{"compound": "Sn6AuTi10", "space_group": "P-31m", "method": "r2SCAN meta-GGA", "spin contribution to the total magnetic moment with SOC [μB per formula unit]": 5.10}
{"compound": "Pu3TlCs4O12", "space_group": "C2/m", "method": "r2SCAN meta-GGA", "spin contribution to the total magnetic moment with SOC [μB per formula unit]": 2.74}
{"compound": "SnAl2Ni9", "space_group": "P4/mmm", "method": "r2SCAN meta-GGA", "spin contribution to the total magnetic moment with SOC [μB per formula unit]": 2.20}
{"compound": "BiCo13La6", "space_group": "I4/mcm", "method": "r2SCAN meta-GGA", "spin contribution to the total magnetic moment with SOC [μB per formula unit]": 20.27}
{"compound": "MoTa4S10", "space_group": "Cm", "method": "r2SCAN+rVV10", "spin contribution to the total magnetic moment with SOC [μB per formula unit]": 0.87}
{"compound": "Al2Ni9Hf", "space_group": "P4/mmm", "method": "r2SCAN meta-GGA", "spin contribution to the total magnetic moment with SOC [μB per formula unit]": 1.36}
{"compound": "PtBa4SBr2", "space_group": "P2/m", "method": "r2SCAN+rVV10", "spin contribution to the total magnetic moment with SOC [μB per formula unit]": 1.43}
{"compound": "KHfCl14", "space_group": "P1", "method": "r2SCAN+rVV10", "spin contribution to the total magnetic moment with SOC [μB per formula unit]": 1.00}
{"compound": "IrAgNaCl6", "space_group": "P-31c", "method": "r2SCAN meta-GGA", "spin contribution to the total magnetic moment with SOC [μB per formula unit]": 0.63}
{"compound": "Ir3Ni3Ti2", "space_group": "Pmmm", "method": "r2SCAN meta-GGA", "spin contribution to the total magnetic moment with SOC [μB per formula unit]": 0.85}
{"compound": "Co5HfSc2B2", "space_group": "P4/mbm", "method": "r2SCAN meta-GGA", "spin contribution to the total magnetic moment with SOC [μB per formula unit]": 0.30}
{"compound": "Sc2HfZr", "space_group": "R3m", "method": "r2SCAN meta-GGA", "spin contribution to the total magnetic moment with SOC [μB per formula unit]": 0.66}
{"compound": "Co3Ta4Y2C3", "space_group": "C2/c", "method": "r2SCAN meta-GGA", "spin contribution to the total magnetic moment with SOC [μB per formula unit]": 1.31}
{"compound": "Pu3CdK2O12", "space_group": "P-1", "method": "r2SCAN+U", "spin contribution to the total magnetic moment with SOC [μB per formula unit]": 1.86}
{"compound": "Mn2Ti3Sb(PO4)6", "space_group": "R3", "method": "r2SCAN+U", "spin contribution to the total magnetic moment with SOC [μB per formula unit]": 1.00}
{"compound": "Sr5Pd2Sn", "space_group": "I4/mcm", "method": "r2SCAN meta-GGA", "spin contribution to the total magnetic moment with SOC [μB per formula unit]": 0.11}
{"compound": "Ba6SbS4", "space_group": "Cmcm", "method": "r2SCAN+rVV10", "spin contribution to the total magnetic moment with SOC [μB per formula unit]": 0.96}
{"compound": "BiV5O10", "space_group": "P1", "method": "r2SCAN+U", "spin contribution to the total magnetic moment with SOC [μB per formula unit]": 6.99}
{"compound": "Cu3Co3Te2O16", "space_group": "P1", "method": "r2SCAN+U", "spin contribution to the total magnetic moment with SOC [μB per formula unit]": 1.00}
{"compound": "SnY", "space_group": "Cmcm", "method": "r2SCAN meta-GGA", "spin contribution to the total magnetic moment with SOC [μB per formula unit]": 0.08}
{"compound": "Co2TaB3", "space_group": "Pnma", "method": "r2SCAN meta-GGA", "spin contribution to the total magnetic moment with SOC [μB per formula unit]": 1.71}
{"compound": "InPtZr6", "space_group": "Pm-3", "method": "r2SCAN meta-GGA", "spin contribution to the total magnetic moment with SOC [μB per formula unit]": 0.92}
{"compound": "Co3Hg2O8", "space_group": "P-1", "method": "r2SCAN+U", "spin contribution to the total magnetic moment with SOC [μB per formula unit]": 1.00}
{"compound": "Sc4Os7Ge6", "space_group": "Im-3m", "method": "r2SCAN meta-GGA", "spin contribution to the total magnetic moment with SOC [μB per formula unit]": 0.00}
{"compound": "Np3Se5", "space_group": "Pnma", "method": "r2SCAN meta-GGA", "spin contribution to the total magnetic moment with SOC [μB per formula unit]": 10.63}
{"compound": "Ba6Ir2In", "space_group": "Immm", "method": "r2SCAN meta-GGA", "spin contribution to the total magnetic moment with SOC [μB per formula unit]": 0.68}
{"compound": "Y3BBi", "space_group": "Cmmm", "method": "r2SCAN+rVV10", "spin contribution to the total magnetic moment with SOC [μB per formula unit]": 0.61}
{"compound": "Mn2LiSbO6", "space_group": "R3", "method": "r2SCAN+U", "spin contribution to the total magnetic moment with SOC [μB per formula unit]": 8.00}
{"compound": "OsAgSr2O6", "space_group": "P-1", "method": "r2SCAN meta-GGA", "spin contribution to the total magnetic moment with SOC [μB per formula unit]": 0.94}
{"compound": "Hg3NaF8", "space_group": "Pm-3m", "method": "r2SCAN meta-GGA", "spin contribution to the total magnetic moment with SOC [μB per formula unit]": 0.45}
{"compound": "Sn9Ru4Sc11", "space_group": "Cmmm", "method": "r2SCAN meta-GGA", "spin contribution to the total magnetic moment with SOC [μB per formula unit]": 1.69}
{"compound": "TaBa3Li2O6", "space_group": "P-3m1", "method": "r2SCAN meta-GGA", "spin contribution to the total magnetic moment with SOC [μB per formula unit]": 0.54}